Simulation summary

r²SCAN run on RhRuZrMg (P-42m) finished: bulk modulus = 159 GPa